Calculated properties

orthorhombic Li2Ti3Fe2Co2Ge3 in Imm2 by hybrid DFT (HSE06) → calculated smallest direct gap 1.47 eV
monoclinic BaCu3AuTe2(103) in P21/m by DFT (r2SCAN) → surface energy per unit area 0.5 J/m^2